aqueous [Co(C6H4N3)(H2O)5]²⁺, octahedral, quintet, ligand bound by 1 ring N; ligand, in any protonation state: benzotriazole
functional: ωB97M-V/SMD//B3LYP-D4 with no outer waters
remark: a ligand is largely a radical, so the oxidation state is only formal
Co–N(ring) Wiberg bond index: 0.21
lowest Co–O(H2O) WBI: 0.15
maximum cobalt–water bond order (Wiberg): 0.16

[Co(CH₂N₅)₂(H₂O)₄] dissolved in water, octahedral, quartet, ligand bound by 2 ring N; ligand, in any protonation state: 5-aminotetrazolate
functional: ωB97M-V/SMD//B3LYP-D4 with no outer waters
Co–N(ring) Wiberg bond index: 0.23
lowest Co–O(H2O) WBI: 0.12
maximum cobalt–water bond order (Wiberg): 0.15